Simulation summary

* Ba3Lu4O9 (R3): r²SCAN+rVV10 frequency of the lowest Γ-point optical mode 36 cm^-1, wavenumber of the highest vibrational mode at the Brillouin zone center with TO–LO splitting 697 cm^-1
* Hf₅Ge₃N (P6₃/mcm), (101̄0) surface: DFT (r2SCAN) workfunction 4.3 eV
* ordered ZnTe₀.₂₅S₀.₇₅ (P4̄3m): DFT (r2SCAN) electron effective mass 0.20 m_e
* Pd5Zn2P (Pbam): DFT (r2SCAN) ΔH_f -0.5 eV atom⁻¹